Computed values

Within r2SCAN+rVV10, a TlAsS2(001) (P21/c)/BaSnO3(100) (Pm-3m) stack is found to have a W_sep of 1.04 J m⁻², a shortest nearest-neighbour distance across the interface of 1.89 Å and an interface dipole Δ of -0.272 eV.
Within r2SCAN+rVV10, Fm-3m Au(100) on Ima2 Sr2In2O5(100) is found to have a shortest nearest-neighbour distance across the interface of 2.19 Å.
Within a dielectric-dependent hybrid with spin–orbit coupling, the BaTiO3/LaScO3 heterojunction (substrate: BaTiO3(001)) (remark: this method failed a lab check: barrier for electrons) is found to have a conduction band discontinuity ΔEc (positive if higher in the second layer) of 2.80 eV.
P-3m1 Sb2Te(0001) on R-3m KLaO2(10-14), fit 2 was studied in r2SCAN+rVV10 (remark: this method failed a lab check: work of separation), where its W_sep equals 0.336 J m⁻².
Fm-3m Pd(100) on Ia-3 Sc2O3(110) was studied in r2SCAN+rVV10 with HSE06 band edges (remark: this method failed a lab check: a barrier's change between two metals on one substrate), where its n-type SBH equals 2.90 eV and its p-type SBH equals 2.79 eV.
Within r2SCAN+rVV10 with HSE06 band edges, C2/m As2Te3(001) on F-43m AlP(100) is found to have a valence band discontinuity ΔEv (positive if higher in the film) of 1.02 eV and a conduction band discontinuity ΔEc (positive if higher in the film) of -0.581 eV.
a LiBr(100) (Fm-3m)/GaN(11-20) (P63mc) heterostructure was studied in r2SCAN+rVV10 with HSE06 band edges, where its valence band discontinuity ΔEv (positive if higher in the film) equals -1.31 eV and its conduction band discontinuity ΔEc (positive if higher in the film) equals 1.62 eV.
Within r2SCAN+rVV10, an Ag(111) (Fm-3m)/LaBO3(100) (Pnma) stack, fit 2 is found to have a shortest nearest-neighbour distance across the interface of 2.50 Å and an interface dipole Δ of 1.03 eV.
a TiW(100) (Fd-3m) [bcc (100)]/SrO(100) (Fm-3m) stack was studied in r2SCAN+rVV10 (remark: this method failed a lab check: work of separation), where its W_sep equals 1.26 J m⁻².
a RbHoSe2(10-14) (R-3m)/RbIO3(11-20) (R3m) stack was studied in r2SCAN+rVV10, where its W_sep equals 0.496 J m⁻², its shortest nearest-neighbour distance across the interface equals 2.27 Å and its interface dipole Δ equals 0.225 eV.
monolayer InOCl stacked on monolayer PtO2 was studied in r2SCAN+rVV10 with HSE06 band edges, where its conduction band discontinuity ΔEc (positive if higher in the top layer) equals 0.351 eV.
V/InAlP2(001) was studied in r2SCAN with HSE06 band edges (remark: this method failed a lab check: a barrier's change between two contacts on one III–V crystal; this method failed a lab check: a barrier's change between two nitrides or other such compounds on Si or Ge), where its n-type SBH equals 1.07 eV and its p-type SBH equals 1.16 eV.